According to r2SCAN+rVV10, BaMn4Sb12 in Im-3 has a Fermi-level density of states of 0.49 per eV per atom. According to DFT-r2SCAN, TaRhIr2 in P4/mmm has a Fermi-level density of states of 0.34 per eV per atom. According to DFT-r2SCAN, WGa12Al6 in R-3 has a Fermi-level density of states of 0.33 per eV per atom. At the DFT-r2SCAN level, Sr4Ru6O18Cl in I23 shows a Fermi-level density of states of 0.20 per eV per atom. At the DFT-r2SCAN level, YScAsSe in R3m shows a Fermi-level density of states of 0.59 per eV per atom. At the DFT-r2SCAN level, AgInGaSn in Pmm2 shows a Fermi-level density of states of 0.34 per eV per atom. At the DFT-r2SCAN level, Zr6Sb2As in Amm2 shows a Fermi-level density of states of 0.91 per eV per atom. At the DFT-r2SCAN level, Ba2AgZn3Al4 in P-4m2 shows a Fermi-level density of states of 0.48 per eV per atom. According to DFT-r2SCAN, Ca3IrGa2 in Pnma has a Fermi-level density of states of 0.62 per eV per atom. At the DFT-r2SCAN level, Ca6In5 in Immm shows a Fermi-level density of states of 0.52 per eV per atom. According to DFT-r2SCAN, Ta2VC2 in R-3m has a Fermi-level density of states of 0.32 per eV per atom. According to DFT-r2SCAN, Sc6GeSe2S3 in C2/m has a Fermi-level density of states of 0.44 per eV per atom. At the DFT-r2SCAN level, Nb3Mn in Cmcm shows a Fermi-level density of states of 0.87 per eV per atom. According to r2SCAN+rVV10, La8GeAs3Se4 in R-3m has a Fermi-level density of states of 0.36 per eV per atom. At the r2SCAN+rVV10 level, PbLa3I3 in I4132 shows a Fermi-level density of states of 0.45 per eV per atom. According to DFT-r2SCAN, Mg6RhAg5 in Immm has a Fermi-level density of states of 0.31 per eV per atom.